RhCo2 (space group P-6m2) was studied in vdW-DF-C09, where its DOS near E$_F$ (about ±0.4 eV) equals 1.183 states/eV per atom, its spin polarisation near the Fermi level equals -24.34 % and its largest local magnetic moment (spin contribution) equals 1.890 μ_B. The point defect $\mathrm{v_{Pt}}^{×}$ in Pt1 Ti2 V1 (space group No. 225) (32-site supercell) was studied in r2SCAN, where its DOS near E$_F$ (about ±0.4 eV) equals 0.714 states/eV per atom, its spin polarisation near the Fermi level equals -54.23 %, its net spin magnetic moment per cell equals 11.4 μ_B and its largest local magnetic moment (spin contribution) equals 2.105 μ_B. A neutral Sb vacancy (9-fold site) in Hf2GaSb3 (space group P-4m2) (24-atom cell) was studied in PBEsol, where its DOS near E$_F$ (about ±0.4 eV) equals 0.454 states/eV per atom. Within PBEsol, substitutional vanadium on the titanium site (site 1 of 2) in C4 Ti3 W1 (space group No. 166) (dopant: V, 16.7%) is found to have a DOS near E$_F$ (about ±0.4 eV) of 0.340 states/eV per atom.